With PBEsol on HSE06 bands + spin-orbit coupling, we obtain for TiSi2C3 in P3m1, No. 156 (-2% uniaxial strain along [0001]) a hole mobility at 300 K (mean over directions) of 136.7 cm²/(V s), a hole mobility at 300 K (along the stress) of 134.3 cm²/(V s) and a hole mobility at 300 K (across the stress, on average) of 137.9 cm²/(V s).
With mBJ, we obtain for CsSbTe2 in R-3m, No. 166 (remark: doubtful) a hole mass (harmonic mean over directions) of 0.599 m_e.
With PBEsol, we obtain for Cs3SO4Cl in P-43m, No. 215 (remark: without LO-TO splitting) a highest zone-center phonon frequency of 1028 cm-1.
Calculations on α-cadmium diphosphide (+1.2% biaxial strain in the (001) plane) with PET-OMat-S (machine-learned potential) yield a lowest optical phonon at the zone centre (negative if imaginary) of 56.77 cm⁻¹.
Calculations on RuLaNaH6 in F-43m, No. 216 with PBEsol yield a hole mass (harmonic mean over directions) of 2.771 m_e, a shear modulus (Hill average) of 35.84 GPa, a Young's modulus (Hill average) of 90.17 GPa, an elastic constant C11 of 113.6 GPa and an elastic constant C12 of 36.38 GPa.
Calculations on NiTiGe in Pnma, No. 62 (+1% uniaxial strain along [010]) with PBEsol yield an energy relative to the unstrained cell of 0.771 meV/atom and a uniaxial stress, positive in tension of 1.835 GPa.
With HSE06+D3(BJ), we obtain for Zr2TiS2Se4 in C2/m, No. 12 (+2.25% biaxial strain in the (010) plane, other dimensions held) a calculated smallest direct gap of 0.970 eV.
With HSE06, we obtain for SnAuAg in I4mm, No. 107 a formation energy of -0.03 eV/atom.
With PET-OMat-S (machine-learned potential), we obtain for Zn3LiZr4 in P4/mmm, No. 123 a shear modulus (Hill average) of 32.80 GPa, a Young's modulus (Hill average) of 87.17 GPa, an elastic constant C11 of 104.9 GPa, an elastic constant C12 of 75.46 GPa, an elastic constant C13 of 75.57 GPa and an elastic constant C33 of 101.1 GPa.
With HSE06, we obtain for WPt2Cu in P4/mmm (remark: without LO-TO splitting) a highest zone-center phonon frequency of 213 cm-1.
Calculations on HfSn4S6Se4 in P3m1 (-1.5% biaxial strain in the (0001) plane) with r2SCAN+D3(BJ) yield a strain normal to the (0001) plane of 1.061 %.
Calculations on In4RbI5 in I4/m, No. 87 (+2.25% biaxial strain in the (001) plane) with LDA yield an energy relative to the unstrained cell of 6.180 meV/atom and a mean in-plane stress, positive in tension of 1.065 GPa.
With r2SCAN+SOC, we obtain for Zn2IrMg in I-4m2, No. 119 a calculated band gap of 0.00 eV.
Calculations on CrCo2Ni2 in C2/m with HSE06 (remark: doubtful: the cell isn't fully relaxed) yield a calculated band gap of 0.00 eV.
Calculations on Ir4YSr in F-43m, No. 216 (on the lattice of CaYIr4) with PBEsol (remark: doubtful) yield a phonon-limited resistivity at 300 K of 126.2 μΩ cm.
Calculations on PrSeF in P4/nmm with HSE06 yield a volume of 19.6 Å³/atom.
Calculations on YLuCo4Ge4 in Cmmm with HSE06 yield a volume of 15.2 Å³/atom.
With PBEsol, we obtain for CuSbSe in Pmn21, No. 31 a bulk modulus of 80 GPa.
Calculations on Ag2Ba4AsP in P2/m, No. 10 with PET-MAD-S 1.6 (machine-learned potential) yield a shear modulus (Hill average) of 12.47 GPa, a Young's modulus (Hill average) of 31.40 GPa, a Poisson's ratio (Hill average) of 0.259, a longitudinal speed of sound in a polycrystal of 2.863 km/s, a transverse speed of sound in a polycrystal of 1.634 km/s and an elastic Debye temperature of 159.8 K.
With evGW@r2SCAN, we obtain for 3R-indium monoselenide (-3% uniaxial strain along [1-100], other dimensions held) a calculated smallest direct gap of 1.784 eV. In experiments on unstrained InSe (rhombohedral, R3m), the smallest direct gap is 1.35 eV.
Calculations on Li2RbCsI4 in Imm2, No. 44 with r2SCAN+D3(BJ)-ATM (remark: doubtful) yield a hole mass (harmonic mean over directions) of 0.993 m_e.
With PBEsol, we obtain for GdYO2F2 in C2/m (remark: doubtful) a hole mass (harmonic mean over directions) of 3.744 m_e.
Calculations on V2LuYSe8 in I-4, No. 82 with r²SCAN yield a mean electron effective mass of 1.27 m_e.
With PET-MAD-S 1.6 (machine-learned potential), we obtain for SnIr2Ti in I4/mmm, No. 139 a volume of 15.8 Å³/atom.
With HSE06, we obtain for AlGa3O6 in R-3, No. 148 a density of 5.748 g/cm³, a mean distance to the nearest neighbour of 1.894 Å, a lattice constant a of 8.239 Å, a lattice constant c of 9.795 Å and a mean distance from Ga to its 6 nearest neighbours of 2.009 Å.
Calculations on MoTi3C2N2 in P4mm, No. 99 with PBEsol (remark: without LO-TO splitting) yield a highest zone-center phonon frequency of 653 cm-1.
Calculations on LiAu3Y4 in P4/mmm, No. 123 with HSE06 yield a volume of 23.8 Å³/atom.
Calculations on Ba2SrCaSe4 in Cmmm with PBEsol yield a highest zone-centre vibration of the computed cell of 171.7 cm⁻¹, an energy of mixing from Ba3CaSe4 and Sr3CaSe4 in the Cmmm structure of 33.91 meV/atom, a hole mass (harmonic mean over directions) of 0.418 m_e, a shear modulus (Hill average) of 25.76 GPa, a Young's modulus (Hill average) of 64.57 GPa and a Poisson's ratio (Hill average) of 0.253.
With r²SCAN, we obtain for Pd2Pt in Cmcm, No. 63 a lowest optical phonon at the zone centre (negative if imaginary) of 105.1 cm⁻¹.
Calculations on L12 PtPd3 in Pm-3m (-3% biaxial strain in the (001) plane) with HSE06 yield a volume of 14.7 Å³/atom.
Calculations on HgNaRbF6 in P312, No. 149 with PBEsol yield a density of states within about 0.2 eV of the Fermi level of 1.222 states/eV per atom.
Calculations on ScInGe2O7 in C2, No. 5 with r²SCAN yield a lowest optical phonon at the zone centre (negative if imaginary) of 60.89 cm⁻¹, a mean electronic relative permittivity of 3.583 and a long-wavelength refractive index (mean over directions) of 1.893.